Calculated properties

aqueous [Pb(C6H5O2)(H2O)2]⁺ ion, distorted seesaw, singlet, ligand bound by 1 phenolic O and 1 phenolic OH, protonated at coordinated phenolic O; ligand, in any protonation state: catecholate | ωB97M-V/SMD//B3LYP-D4 with no outer waters | Wiberg bond order of the Pb–O bond to the ligand's phenolic group 0.48 | Wiberg bond order from Pb to the ligand's phenolic OH 0.19 | lowest Pb–OH2 Wiberg bond index 0.22 | Pb–H₂O Wiberg bond order (highest value) 0.25